First-principles data

Task: estimate the the learned potential PET-MAD (on structures that it relaxed and DFT didn't) result for cubic Be2Re in Fd-3m, cubic (ion: Be, by: vacancy).
Answer: migration barrier for Be by vacancies, by a learned potential 1.23 eV and migration barrier for Be by vacancies in all three directions, by a learned potential 1.23 eV